We ran harmonic transition-state theory on rev-vdW-DF2 on the reaction Al(C2H5)3Cl* + Ti(N(CH3)2)2Cl* → Ti(N(CH3)2)2(C2H5)Cl* + Al(C2H5)2Cl* on Al-terminated γ-TiAl(110) (remark: this method missed its lab check on barriers; DFT didn't follow the whole path) and found that its log10 of the forward reaction rate per site in s⁻¹ at unit coverages and 200 °C is -0.2, its log10 of the forward reaction rate per site in s⁻¹ at unit coverages and 300 °C is 2.0, its log10 of the forward reaction rate per site in s⁻¹ at unit coverages and 400 °C is 3.5 and its base-10 logarithm of the per-site reverse rate constant in s⁻¹ at 300 °C and unit coverages is 1.6.
We ran transition-state theory on r2SCAN-D4//ωB97M-V on the gas-phase reaction Li(OiPr) → LiH + Me2CO (remark: not checked against measurements; the saddle lies below the separated products) and found that its log10[k∞(200 °C)/s⁻¹] is -3.6, its log10[k∞(300 °C)/s⁻¹] is 0.1 and its log10[k∞(400 °C)/s⁻¹] is 2.7.
When interstitial Al in 2H-MoSe2 [P63/mmc] is calculated with r2SCAN+rVV10 with HSE06 band edges (remark: a lower state may be missing; such peaks were too low in GaN), the peak emission energy Eem for electron capture at charge +2 (if radiative) is 0.97 eV.
We ran HSE06 ΔSCF on a Ga atom (bonded to 5 O at 1.85 to 2.01 Å; 1.9 Å from the defect's centre; 0.8 Å into the amorphous In3GaZn2O8 from the interface) at an O vacancy (charge +2; 0.1 Å into the amorphous In3GaZn2O8 from the interface) in a stack of a-Al₂O₃/a-In₃GaZn₂O₈ stack (remark: atoms' shifts narrowly missed their lab check; one small model of the interface; includes a wider rearrangement of the stack; atoms move off their sites) and found that its core-level shift (CLS) of Ga 2p from its mean binding energy inside the pristine (defect-free) amorphous In₃GaZn₂O₈ is -0.01 eV.
We ran LAK on r2SCAN geometries on an O atom (bonded to 1 In, 1 Ga and 1 Zn; 2.33 Å from the defect) at interstitial H (charge +1; as a hydroxyl; nearest metals Ga at 2.3 Å, Ga at 2.5 Å, In at 3.2 Å, Ga at 3.4 Å and In at 3.5 Å) in amorphous phase of InGaZnO₄ (270 K/ps quench) (remark: such values missed their lab check; a learned potential made the glass; includes a lasting rearrangement of the glass) and found that its ¹⁷O C_Q is -3.65 MHz.
When cyclo[C(CH₂CH₃)(SiI)CHCHCHCH]* ⟶ cyclo[C(CH₂CH₃)(Si)CHCHCHCH]* + I* on NiSi₂(111) with Si termination is calculated with harmonic transition-state theory on RPBE//rev-vdW-DF2, the log10(kf/s⁻¹) at 200 °C is 10.8, the log10(kf/s⁻¹) at 300 °C is 11.1, the log10(kf/s⁻¹) at 400 °C is 11.3 and the base-10 logarithm of the per-site reverse rate constant in s⁻¹ at 300 °C and unit coverages is 10.4.
When a C atom (bonded to H and 2 C; the 2nd highest in binding energy of 3 such) of gaseous ethylbenzene (PhEt) (isolated molecule) is calculated with PBEsol ΔSCF on r2SCAN+rVV10 geometries, the C 1s core-electron binding energy (CEBE) relative to vacuum after calibration to a single measured line is 290.11 eV and the C 1s chemical shift referenced to the carbon atom bonded to 4 H in the free CH₄ molecule is -0.73 eV.
When the elementary step cyclo[C(CHCH)CHCHCHCHCH]* + O* -> cyclo[C(CHCH)CCHCHCHCH]* + OH* on the Mo(321) surface is calculated with RPBE//rev-vdW-DF2 (remark: the barrier may be too low, as DFT didn't follow the whole path; a lower minimum lies just before the saddle), the activation energy Ea (reference: reactants adsorbed separately) is 1.39 eV.
When the reaction AsH* → As* + H* (decomposition of an adsorbed fragment; the group's H moves to a surface Si atom that is two bonds from its site) bridging the two atoms of one dimer (Si and Si) on otherwise clean Si(001)-2×1 (2.36 nm² cell) is calculated with rev-vdW-DF2//r2SCAN+rVV10 (remark: r2SCAN+rVV10 missed its lab check on barriers; a spin crossing wasn't calculated; the path was followed in a higher electronic state), the activation barrier is 0.70 eV.
We ran r2SCAN+rVV10 on antipolar orthorhombic Hf₀.₅Zr₀.₅O₂ (Pbca) with 6.25 cat.% La, 3.12 cat.% Ge and charge-compensating oxygen vacancies (1.56% of O sites) (fully relaxed, single Zr₁₅Hf₁₄La₂GeO₆₃ SQS) and found that its ECN of La is 6.7, its mean bond distance of La to its bonded neighbours is 2.400 Å, its ECN of Hf is 6.6, its mean bond distance of Hf to its bonded neighbours is 2.127 Å, its ECN of Zr is 6.7 and its mean bond distance of Zr to its bonded neighbours is 2.150 Å.
We ran transition-state theory on HSE06-D3(BJ)//r2SCAN+rVV10 on the reaction [C4H10O3Si]H* + HfCp(NMe2)3 → [C4H10O3Si]Hf(C5H5)(NMe2)2* + HNMe2 (HfCp(NMe2)3 = (cyclopentadienyl)tris(dimethylamido)hafnium) at a full inhibitor layer of butyltrihydroxysilane (bound by Si(nBu)(OH)3 + NH2* → SiC4H11O3* + NH3; 3.4 per nm²) on non-crystalline Si₃N₄ with 4.3 surface NH₂ and 4.3 surface NH per square nanometer (1.16 nm² supercell, gas pressure 10 Pa) (remark: not checked against measurements; an unconfirmed saddle; its edge-sharing tetrahedra may be unusually reactive; one patch of a glass that a learned potential made; the separated products may be too high; the slab has a lower form; with estimated vibrations) and found that its log10(net TOF / s⁻¹) at 150 °C, without competing reactions is -8.7, its log10(net TOF / s⁻¹) at 250 °C, without competing reactions is -8.2 and its log10(net TOF / s⁻¹) at 350 °C, without competing reactions is -7.9.
We ran DD-PBE0 on the O-site N dopant in amorphous InGaZnO (In/Ga/Zn = 2/2/1) (O site, original bond lengths 1.89 Å (Ga), 2.08 Å (In), 2.09 Å (In), Fermi energy at the CBM, relative to ½N₂ and ½O₂) (remark: a learned potential made the glass; not checked against measurements, and a related check on crystals missed; one site in one model) and found that its energy of formation for charge state +1 is 4.98 eV and its energy of formation for charge state -1 is 3.01 eV.
When wurtzite AlN with Ca on 8.33% of the cation sites and Si on 8.33% of the cation sites ((0001) film at -3% biaxial strain, one quasi-random Al40Ca4Si4N48 cell) is calculated with PBEsol (remark: the same calculation in r2SCAN+rVV10 missed its lab check), the ε∞ (E ⊥ c) is 4.68 and the high-frequency dielectric constant parallel to the c axis is 4.97.
We ran harmonic transition-state theory on rev-vdW-DF2 on the reaction of adsorbed H₂O with adsorbed O to give 2 adsorbed OH on Rh(211) (remark: this method missed its lab check on barriers; the barrier may be too low, as DFT didn't follow the whole path) and found that its base-10 logarithm of the per-site reverse rate constant in s⁻¹ at 300 °C and unit coverages is 7.4.
When La₆Ge₃I₅ [C2/m] (crystal structure from r²SCAN, cell edges b, c, a in order of increasing length) is calculated with PBEsol + Boltzmann transport with a constant mean free path (remark: not checked against measurements; without dispersion, so weakly bound layers or chains may lie too far apart), the transverse orbital magnetoresistance ratio averaged over three axes for field times mean free path of 100 T nm is 2.7 %, the transverse orbital magnetoresistance ratio averaged over three axes for field times mean free path of 1000 T nm is 71 %, the longitudinal orbital magnetoresistance Δρ/ρ at Bℓ = 100 T nm, averaged over three axes is 1.1 % and the longitudinal orbital magnetoresistance Δρ/ρ at Bℓ = 1000 T nm, averaged over three axes is 15 %.
When CH₃CH₂CH₂C(a) → CH₃CH₂CHC(a) + H(a) on the Ni(111) facet is calculated with optB88-vdW//rev-vdW-DF2 (remark: not checked against measurements), the reaction energy for separately adsorbed reactants and products is 0.11 eV.
When the gas-phase dissociative electron attachment e⁻ + RuCpMe(CO)2 → RuMe(CO)2 + Cp⁻ is calculated with B2GP-PLYP-D3(BJ)//ωB97X-D3(BJ) (remark: not checked against measurements), the thermochemical reaction threshold ΔE(0 K) is 2.78 eV.
When a free-standing (11-20) film of 6 cation layers cut from α (corundum, R-3c) Ga2O3 (indexed on a 5.0 × 5.0 × 13.4 Å cell, with 2 HF taken up on each face per 39 Å² cell) is calculated with r2SCAN on r2SCAN+rVV10 geometries (remark: not checked against measurements; sensitive to the arrangement of H), the absolute difference in E_vac between the top and bottom surfaces is 0.00 eV.
When an isolated pair of neutral Mn and Cu atoms (lowest electronic state found, relative to the separate atoms) is calculated with scalar-relativistic MP2 (remark: not checked against measurements; less sure, as one determinant describes the pair poorly), the potential energy of interaction with the atoms 0.3 Å apart is 5046.8 eV, the potential energy of interaction with the atoms 0.5 Å apart is 1171.2 eV, the potential energy of interaction with the atoms 1 Å apart is 75.94 eV and the potential energy of interaction with the atoms 1.1 Å apart is 46.69 eV.
We ran PBEsol on polar orthorhombic (Pca21) HfO2 with Te on 3.12% of the cation sites (stress-free, one quasi-random Hf31TeO64 cell, single domain, axis 1 the long one and 3 along the polarization as counted from fluorite) (remark: not checked against measurements) and found that its 33 component of the piezoelectric strain tensor d is -1.7 pm/V, its 31 component of the piezoelectric strain tensor d is -2.9 pm/V, its 32 component of the piezoelectric strain tensor d is -1.8 pm/V, its 15 component of the piezoelectric strain tensor d is -2.7 pm/V, its 24 component of the piezoelectric strain tensor d is 7.1 pm/V and its clamped-film piezoelectric coefficient d33,f along c is -3.17 pm/V.
When Ca replacing Ga at the I1 fault, (0001) plane, in GaN [P6₃mc] (net charge -1 e) is calculated with r2SCAN, the Bader charge on Ca at the site closest to the fault plane is 1.44 e, the nearest-neighbor distance of Ca on the site nearest the fault plane is 2.215 Å, the Bader charge of Ca far from the fault is 1.44 e and the Ca nearest-neighbour distance far from the fault plane is 2.215 Å.
When gaseous GaH2(PH3) (name: dihydrido(phosphine)gallium) is calculated with r2SCAN-D4//ωB97X-D3(BJ) (remark: not checked against measurements), the vertical ionization energy is 6.90 eV, the adiabatic ionization potential is 6.09 eV, the vertical first electron affinity is 0.45 eV, the adiabatic electron affinity EA_ad is 0.95 eV and the E(neutral) − E(anion) at the anion's equilibrium geometry is 1.32 eV.
We ran HSE06 on r2SCAN geometries on an In atom (bonded to 6 O; 3.52 Å from the defect) at an O vacancy holding one H (charge +1; as H on metal; the missing O was bonded to 2 In and 2 Zn; nearest metals In at 1.9 Å, Zn at 2.5 Å, In at 2.6 Å, Zn at 3.0 Å and Zn at 3.4 Å) in amorphous phase of In-Ga-Zn-O with 1:1:2 cation stoichiometry (remark: such values missed their lab check, which had only other elements; a learned potential made the glass; the sign means little, as η is near 1) and found that its ¹¹⁵In C_Q is -194 MHz.
We ran HSE06 on interstitial hydrogen diffusion in zircon-type HfSiO₄ (path: the lowest for long-range travel along one line, charge +1) (remark: not checked against measurements) and found that its lowest eigenvalue of the saddle-point elastic dipole tensor relative to the orientation-averaged ground state (positive for lattice expansion) is -1.5 eV, its second-largest eigenvalue of the migration dipole tensor P_sad − ⟨Pgs⟩, ground state averaged over its orientations, positive sign for dilation is -0.6 eV and its maximum eigenvalue of the elastic dipole difference P_saddle − ⟨Pgs⟩, with ⟨ ⟩ the average over orientations (positive = expansive) is 2.0 eV.